{"formula": "Al3InGe4O14", "sg": "R-3m", "xc": "HSE06", "remark": "doubtful: the cell and its end members may not have kept one structure", "excess enthalpy over a mechanical mixture of Fd-3m In2Ge2O7 and Fd-3m Al2Ge2O7 [meV per atom]": -0.789}